{"compound": "monoclinic ordered Cs0.5Rb0.5Sn0.5Ge0.5I2Br", "space_group": "P2_1", "method": "r2SCAN+rVV10", "hydrogenic acceptor level depth EA − EV [meV]": 4.9, "effective Bohr radius of a hydrogenic acceptor [Å]": 58.5, "Eb (hydrogenic donor) [meV]": 10.2, "effective donor Bohr radius aD [Å]": 27.3, "effective static dielectric constant seen by a point charge": 25.4}
{"compound": "BaPbSnTeSe2", "space_group": "Pmn21", "method": "r2SCAN+rVV10", "hydrogenic acceptor level depth EA − EV [meV]": 0.7, "effective Bohr radius of a hydrogenic acceptor [Å]": 120.7, "Eb (hydrogenic donor) [meV]": 1.2, "effective donor Bohr radius aD [Å]": 75.2, "effective static dielectric constant seen by a point charge": 77.4}
{"compound": "NaAlSe2", "space_group": "I4/mcm", "method": "r2SCAN meta-GGA", "hydrogenic acceptor level depth EA − EV [meV]": 132.1, "Eb (hydrogenic donor) [meV]": 23.43, "effective donor Bohr radius aD [Å]": 24.6, "effective static dielectric constant seen by a point charge": 12.5}
{"compound": "rhombohedral potassium thallium lanthanum selenide KTlLa2Se4", "space_group": "R-3m", "method": "r2SCAN+rVV10", "hydrogenic acceptor level depth EA − EV [meV]": 154.5, "effective Bohr radius of a hydrogenic acceptor [Å]": 3.5, "Eb (hydrogenic donor) [meV]": 107.0, "effective donor Bohr radius aD [Å]": 5.1, "effective static dielectric constant seen by a point charge": 14.1}
{"compound": "TlSbO4", "space_group": "P21/c", "method": "r2SCAN meta-GGA", "hydrogenic acceptor level depth EA − EV [meV]": 167.65, "effective Bohr radius of a hydrogenic acceptor [Å]": 2.7, "Eb (hydrogenic donor) [meV]": 15.52, "effective donor Bohr radius aD [Å]": 27.4, "effective static dielectric constant seen by a point charge": 16.8}
{"compound": "monoclinic As2Se2S", "space_group": "C2/m", "method": "r2SCAN+rVV10", "hydrogenic acceptor level depth EA − EV [meV]": 5.1, "effective Bohr radius of a hydrogenic acceptor [Å]": 32.3, "Eb (hydrogenic donor) [meV]": 2.4, "effective donor Bohr radius aD [Å]": 69.3, "effective static dielectric constant seen by a point charge": 48.7}
{"compound": "tetragonal ordered Sn0.5Si0.5S2", "space_group": "I-4", "method": "r2SCAN meta-GGA", "hydrogenic acceptor level depth EA − EV [meV]": 263.9, "effective Bohr radius of a hydrogenic acceptor [Å]": 3.6, "effective static dielectric constant seen by a point charge": 8.0}